DFT results

compound, system, method, relative change of the spacing between the first and second atomic layers on relaxation [%]
"fcc Cu(100) with a flat, clean surface", primitive surface cell, r²SCAN, -3.1